GaF3(01-12), fivefold site, reaction Ga* + 3 F* + 3 Htfac(g) → Ga vacancy + Ga(tfac)3(g) + 3 HF(g) (tfac = trifluoroacetylacetonate) at a top Ga atom (originally bonded to 5 F), periodic surface cell, 2.01 nm² in area by ωB97M-V//r2SCAN+rVV10 (remark: r2SCAN+rVV10 missed its lab check on which materials etch) -> overall reaction energy per atom removed 3.02 eV